crystal, symmetry, case, functional, remark, result
FLaPRh, "P4/nmm, #129", "neutral P_Rh defect, 32-atom supercell", r2SCAN+D3(BJ)-ATM+SOC, -, density of states within about 0.4 eV of the Fermi level 0.385 states/eV per atom
I₃Ni, "R3̄, #148", "isolated sheet, 2 layers thick", PBEsol+DMFT, -, largest lasting moment of a d shell in the paramagnet 0.823 μB; largest instantaneous moment of a d shell 1.287 μB
AlInPSb(010) slab, "Cc, #9", 4.2 Å thin film, r2SCAN meta-GGA, -, surface energy 0.5 J/m2
As₄SiSnZn₂, "I4̄2m, #121", "neutral Siᵢ defect, 32-atom supercell", HSE06 hybrid DFT, doubtful, net spin moment of the cell 0.250 μB; largest spin moment on one atom 0.028 μB
Rh₃Ta, "P6₃/mmc, #194", -, r2SCAN meta-GGA, -, lattice constant a 5.472 Å; lattice constant c 13.35 Å; density 14.09 g/cm³; mean distance to the nearest neighbour 2.700 Å; shortest distance between two atoms 2.675 Å
CaNiSb₂(100) slab, "P4/nmm, #129", 6.5 Å thin film, r2SCAN+rVV10, -, density of states within about 0.2 eV of the Fermi level 0.691 states/eV per atom
FeO₆Sn₂Zn, "R3, #146", "neutral V_O defect (site 1 of 2), 40-atom cell, μ_i = μ_i(pure element)", BEEF-vdW, doubtful: it includes the strain energy of another functional's geometry, formation energy 3.3 eV
Pt2SSe3, Pm, "sheet, 1 layer", HSE06+BSE, -, binding energy of the lowest direct exciton 0.516 eV; energy of the lowest bright exciton 1.744 eV
AuIn₃Zr₄(110) slab, "P4/mmm, #123", 11.0 Å thin film, r2SCAN+D3(BJ), -, theoretical band gap 0.0 eV
CuSc₂Si₃, "Fmmm, #69", "Y_Sc defect (next to 2 Cu and 10 Si), on 1 of 12 sublattice sites", r2SCAN meta-GGA, -, density of states within about 0.4 eV of the Fermi level 0.326 states/eV per atom
InCdBr3, Pnma, "(010) surface, 8.1 Å film", HISS, -, electron affinity 2.6 eV
Ag₇Cu₃, "P4/mmm, #123", -, optB88-vdW, -, density of states within about 0.2 eV of the Fermi level 0.281 states/eV per atom
Al₄As₂CdSb₂Se, "Pm, #6", -, HSE06 hybrid DFT, -, theoretical band gap 1.4 eV
AuY(100) slab, "Cmcm, #63", 11.1 Å thin film, HSE06 hybrid DFT, doubtful: it includes the strain energy of another functional's geometry, surface energy 1.1 J/m2
IrO₄Ta(100) slab, "C2/m, #12", 11.9 Å thin film, HISS+SOC, -, theoretical band gap 3.7 eV
In₂Pd₉Y, "P4/mmm, #123", "neutral V_In defect, 24-atom cell, μ_i = μ_i(pure element)", SevenNet-l3i5 (machine-learned potential), -, formation energy 2.9 eV
La4Cu4O4SSe3, P4mm, "Gd substituting for La (site 3 of 3), 1 in 8", DFT (PBEsol), -, net spin moment of the cell 7 μB; largest spin moment on one atom 6.829 μB
MgPb₄S₅, "C2/m, #12", "Au_Pb defect (site 1 of 2), on 1 of 12 sublattice sites", DFT-LDA, doubtful: it includes the strain energy of another functional's geometry, substitution energy 2.5 eV
CaLa₂Te₃, "P3̄m1, #164", "neutral Laᵢ defect, 24-atom supercell", HISS, -, density of states within about 0.4 eV of the Fermi level 0.434 states/eV per atom
C₂Nb₂TaV(112̄0) slab, "P3m1, #156", 7.7 Å thin film, HSE06 hybrid DFT, -, theoretical band gap 0.0 eV
TaNb5As3P3, Imm2, "neutral P vacancy (site 1 of 3), 48-atom cell", HSEsol, -, density of states within about 0.4 eV of the Fermi level 0.224 states/eV per atom
Au₂Ni₃Sn₂, "R3̄m, #166", -, r2SCAN meta-GGA, -, formation energy -0.1 eV/atom
SSe₃Te₂Y₄, "C2, #5", -, PET-OMAD-S (machine-learned potential), -, formation energy -1.8 eV/atom
FeCo2Pd3, Cm, -, EAM (force field), doubtful, volume 13 Å³/atom